c-CH2CH2CH2CHCHCH/Ru(10-11) by rev-vdW-DF2 → minimum adsorbate–surface C–Ru distance 2.17 Å, minimum adsorbate–surface H–Ru distance 1.84 Å, longest intra-adsorbate C-C bond length 1.53 Å, C–H bond length in the adsorbate 1.22 Å